Computed values

Q: What does r2SCAN give for MgFe3B4 (#63)?
A: The field gradient Vzz (Mg) is 1.32 ×10²¹ V/m², the field gradient's asymmetry (Mg) is 0.02, the quadrupole coupling size (Mg) is 6.37 MHz and the highest NQR line (Mg) is 1.91 MHz.

Q: What does r2SCAN+U give for Li5Mn3O8 (P1)?
A: The energy above hull is 30 meV/atom and the density is 4.00 g/cm³.

Task: estimate the r2SCAN+U+rVV10 result for Cs2NaCrBr6 (P-3m1).
Answer: electrons per atom (filled shells, Cs 5p) 6.0, band centre from the valence band top (filled shells, Cs 5p) -6.66 eV, electrons per atom (filled shells, Cr 3d) 4.5, band centre from the valence band top (filled shells, Cr 3d) -2.03 eV, electrons per atom (filled shells, Br 4p) 5.6 and band centre from the valence band top (filled shells, Br 4p) -1.37 eV

Task: estimate the r2SCAN result for NdCuS2 (#14).
Answer: formation energy -1.61 eV per atom

Q: What does r2SCAN+rVV10 give for C12H9BrCl3NO (#2)?
A: The calculated band gap is 3.57 eV.

Task: estimate the r2SCAN result for Ti2NbFe3 (#123).
Answer: volume 13.9 Å³ per atom

Task: estimate the r2SCAN+U result for FeAlTeO6 (#163).
Answer: electron mass (in the ab plane) 4.4 m_e and electron mass (along c) 44 m_e

Task: estimate the r2SCAN result for Sr2Ni3RhAs4 (#115).
Answer: log moment slope with log volume 1.93 and hydrostatic bulk modulus 102 GPa

Q: What does r2SCAN give for Yb2NCl3 (#2)?
A: The other spins edge below the valence band top is 0.25 eV and the other spins edge above the conduction band bottom is 2.10 eV.

Task: estimate the r2SCAN+rVV10 shifted to the HSE06 gap result for C6H4PbS2 (#14).
Answer: refractive index at long wavelengths 2.37, electronic permittivity 5.62, refractive index at 589 nm 2.63, birefringence at long wavelengths 0.354, birefringence at 589 nm 0.463 and onset of direct absorption at 1 per μm 2.20 eV

Task: estimate the r2SCAN result for Ta6VW (I4/mmm).
Answer: resistivity times mean free path along worst axis 9.80 ×10⁻¹⁶ Ω m²

Task: estimate the r2SCAN+rVV10 result for C14H14CoN2O8 (P-1).
Answer: mean Bader basin volume (N) 9.8 Å³, mean Bader basin volume (H) 4.0 Å³, mean Bader basin volume (Co) 9.0 Å³, mean Bader basin volume (C) 9.4 Å³ and mean Bader basin volume (O) 15.5 Å³

Task: estimate the r2SCAN result for Sc6SiSe2S3 (#12).
Answer: electrons per atom (filled shells, S 3p) 4.8 and band centre from the Fermi level (filled shells, S 3p) -5.49 eV

Task: estimate the r2SCAN+rVV10 result for ZrS3 (#63).
Answer: mean Bader basin volume (Zr) 12.1 Å³ and mean Bader basin volume (S) 24.4 Å³

Task: estimate the r2SCAN result for BaTcO4Cl (#12).
Answer: mean Bader charge (Ba) 1.69 e, mean Bader charge (Tc) 2.63 e, mean Bader charge (O) -0.88 e and mean Bader charge (Cl) -0.79 e

Q: What does r2SCAN give for Fe2PdPt4Cu (#99)?
A: The volume is 14.1 Å³ per atom.